WSi2 (C11b), (114)[1-10] symmetric tilt GB, Cu on Si site, solute on the most highly compressed Si site, 0.82 nm² of boundary per solute atom | r²SCAN (remark: not checked against measurements) | segregation energy from a substitutional site in bulk WSi2 (negative if bound): -0.64 eV